{"compound": "Rh6CoPt2", "system": "(100) film, about 11 Å thick (on the ordered crystal's own axes), with Ir for the outermost Rh", "method": "HISS", "remark": "doubtful: the cells may be in different spin or electronic states, so their differences needn't come from the stated change", "density of states within about 0.2 eV of the Fermi level [states/eV per atom]": 0.443, "spin polarisation near the Fermi level [%]": -32.99}
{"compound": "YBiV₂O₈", "space_group": "I4̄m2, no. 119", "method": "r2SCAN meta-GGA", "volume [Å³ per atom]": 13.9}
{"compound": "Cs₃IrH₆", "space_group": "Fm3̄m, no. 225", "method": "DFT-LDA", "remark": "doubtful: it includes the strain energy of another functional's geometry", "energy of formation [eV per atom]": -0.49}
{"compound": "ordered Sr₀.₈Ca₀.₂O", "space_group": "I4/m, no. 87", "system": "(001)-oriented surface, film thickness 7.6 Å", "method": "WC", "remark": "doubtful: it includes the strain energy of another functional's geometry", "surface energy [J/m²]": 0.70}
{"compound": "V6CrOs4Ru", "space_group": "Imm2", "method": "r2SCAN+rVV10", "theoretical band gap [eV]": 0.00}
{"compound": "Mg₂IrZn₂", "space_group": "C2/c, no. 15", "method": "r2SCAN+SOC", "remark": "doubtful: it includes the strain energy of another functional's geometry", "energy of formation [eV per atom]": -0.28}
{"compound": "MnCr₂TeO₈", "space_group": "Cmmm, no. 65", "system": "(100)-oriented surface, film thickness 9.5 Å", "method": "HSE06 hybrid DFT", "remark": "not the ground state", "ionization potential [eV]": 6.14}
{"compound": "YSc₆InN₈", "space_group": "R3m, no. 160", "system": "neutral nitrogen-site vacancy (V_N) (site 6 of 8), 48-atom simulation cell", "method": "HSE06 hybrid DFT", "theoretical widest gap near the Fermi level [eV]": 0.785, "theoretical gap between filled and empty levels [eV]": 0.000}